S₂Sb [C2/m], biaxially strained by +1% in the (001) plane, cell otherwise fixed by HSE06+D3(BJ) => min. optical phonon freq. at Γ (imag. as negative) 15.22 cm-1
Mo₃Se₈W [P6̄m2], ε_[112̄0] = +0.75%, uniaxial by r²SCAN+D3(BJ) => min. optical phonon freq. at Γ (imag. as negative) 16.59 cm-1
ZrNbAs [I4/mmm], on the lattice of ZrNbSb by DFT-r2SCAN => min. optical phonon freq. at Γ (imag. as negative) 90.55 cm-1
C₄HfMoSi₂ [P3m1], (0001) in-plane biaxial strain of +1% by DFT-r2SCAN => min. optical phonon freq. at Γ (imag. as negative) 47.08 cm-1
Bi2O2Te [I4/mmm], -0.8% biaxial strain in the (001) plane by DFT-HSE06 => min. optical phonon freq. at Γ (imag. as negative) 39.61 cm-1
Co₆GaIn₂Sc₃ [C2/m] by DFT-PBEsol => min. optical phonon freq. at Γ (imag. as negative) 92.42 cm-1
GeLa₂Ni₃ [P6̄m2], (0001) in-plane biaxial strain of -0.5% by MACE-MPA-0 (machine-learned potential) => min. optical phonon freq. at Γ (imag. as negative) 70.83 cm-1
AlAsGa₃N₃ [P3m1], strained +1.2% in shear between [11̄00] and [112̄0] by PET-OMat-S (machine-learned potential) => min. optical phonon freq. at Γ (imag. as negative) 66.45 cm-1